First-principles data

We ran HSE on an O vacancy near the interface of the (001) face of monoclinic HfO2 on amorphous SiO2 (2-coordinated site (all Si) in amorphous SiO2, 1.9 Å away from interface 2) (remark: one site in one model; shallow levels aren't counted; a nearby site is lower; a lower state of another sort isn't counted) and found that its stable charge with the Fermi level at the VBM of monoclinic HfO2 is 2 e and its stable charge with the Fermi level at the CBM of monoclinic HfO2 is 0.00 e.